Ba2TeS [P4/mmm] / r2SCAN+rVV10 / distance to the next valence band 0.00 eV